Calculated properties

Task: estimate the HSE06 ΔSCF on r2SCAN+rVV10 geometries result for a Hf atom (in C6H18HfN3; bonded to 3 N, and to N and 2 O of the surface) of the adsorbed product of the step N-H* + Hf(NMe2)4 → N-Hf(NMe2)3* + HNMe2 on aminated monoclinic HfO2(001), with 3.8 bridging NH2 and 3.8 bridging OH per nm² (coverage 0.95 per nm²) (remark: its lab check passed, but had no case like this; the surface is metastable, as it has a lower form; its calibration, in a metal, may not carry over; the product may have lower forms; less sure for a transition metal in a compound).
Answer: Hf 4f7/2 BE (vs. E_vac of the adsorbate-free surface, one-point calibration to experiment) 19.85 eV